DFT results

r²SCAN run on Ca5(O2)(PO4)3 (space group P6_3/m) finished: principal component of the electric field gradient at the phosphorus site = 0.49 ×10²¹ V/m², quadrupole asymmetry parameter for phosphorus = 0.35
r2SCAN+rVV10 run on Cs2MnPo2S6 (space group P6_3/mcm) finished: Js = 0.18 T